Calculated properties

Formula, Symmetry, Case, Method, Remark, Result
beta-Si3N4, P63/m, "Ti-P pair (Ti_{Si}–P_{Si}), charge 0, spin 1/2, about C1 symmetry, nucleus: Si with 4 N at 1.67 to 1.76 Å, 2.95 Å from the atom with the most spin", hybrid DFT (HSE06), the isotropic part lacks core polarization, ²⁹Si A-tensor principal component of least magnitude -21.5 MHz; ²⁹Si hyperfine parameter A2 (principal values ordered by magnitude) -22.3 MHz; largest-magnitude principal value of the ²⁹Si hyperfine tensor -24.5 MHz
substitutional Cl at the O site in amorphous InGaZnO4, -, "O site with d(O–Ga) = 1.83 Å and d(O–Zn) = 1.93, 1.96 Å in the defect-free cell", HSE06 (relaxed in HSE06), a learned potential made the glass; not checked against measurements; one site in one model; includes a lasting rearrangement of the glass, "Fermi level, counted upwards from the conduction band minimum, at which the ion takes two electrons and parts into a neutral O vacancy and a distant ion (charge +1) 1.17 eV"
clean (0001) surface of ruthenium, -, "band of the skeletal bend at CH bonded to two C and two Ru (mixed with the skeletal bend at CH bonded to two C and Ru; Ru-C stretch of CH bonded to two C and Ru; one mode per cell) at the reacting site after the step RuCp2 → Ru(C5H5)* + C5H5*, 1.0 nm² per periodic cell", r2SCAN+rVV10, the product may have lower forms, relative contribution of the named vibration to the band 46 %
the reaction Al(dmap)Cl* → Al(dmap)* + Cl* on Al-terminated NiAl(100), -, dmap: 1-dimethylamino-2-propoxide, harmonic transition-state theory on RPBE//rev-vdW-DF2, -, base-10 logarithm of the forward reaction rate constant in s⁻¹ at 200 °C 12.1; base-10 logarithm of the forward reaction rate constant in s⁻¹ at 300 °C 12.3; base-10 logarithm of the forward reaction rate constant in s⁻¹ at 400 °C 12.3; log10 of the reverse reaction rate per site in s⁻¹ at unit coverages and 300 °C 9.3
amorphous Ga-Zn mixed oxide with a molar Ga-to-Zn ratio of 5:1, -, "Ga atom (bonded to 5 O at 1.86 to 2.15 Å), quenched structure 3, no defects", DFT (r2SCAN), such values missed their lab check; a learned potential made the glass, ⁷¹Ga QCC (C_Q) -14.0 MHz; quadrupole asymmetry parameter η 0.68
a shorted capacitor of wurtzite Zn0.67Mg0.33O (0001) between Ni-ended NiAl(001) electrodes, -, "8 cation planes thick, ordered alloy with zigzag chains of the rarer cation, CsCl-type NiAl strained to fit the film, abrupt single-domain model", r2SCAN+rVV10, "the same calculation in HSE06 missed its lab check; a band edge is near the Fermi level in r2SCAN+rVV10, so carriers may spill into the film", electron Schottky barrier height with polarization pointing away from the interface -0.01 eV; electron barrier Φe at the interface with positive bound polarization charge 0.44 eV; p-type Schottky barrier with polarisation pointing away from the interface 2.15 eV; hole barrier Φh at the interface with positive bound polarization charge 1.70 eV
Cu, Fm-3m, "Mn-Mn pair (Mn on Cu's site), 108-site supercell", DFT (r2SCAN), -, Mn–Mn interatomic distance (most energetically favourable geometry identified) 3.55 Å
Fe_i in amorphous HfO2, -, "total cell charge 0, mean over cells of the lowest-energy site", r2SCAN+rVV10 on r2SCAN geometries, not checked against measurements; a learned potential made the glass; charge or spin leaves the guest in some cells; the glass settled further in some cells, solution energy with bulk iron as the reference state 2.23 eV; E_sol (ref. free Fe atom) -2.65 eV